r²SCAN ΔSCF on r²SCAN+rVV10 geometries gives a Cl atom (in Cl3Zr; bonded to Zr, and to Hf of the surface; one of 2 alike) of the adsorbed product of the step ZrCl4 → ZrCl3* + Cl* on pristine monoclinic HfO2(-111) (coverage 0.76 per nm²) (remark: its lab check passed, but had no case like this; the product may have lower forms) a Cl 2p3/2 BE (vs. E_vac of the adsorbate-free surface, one-point calibration to experiment) of 204.46 eV.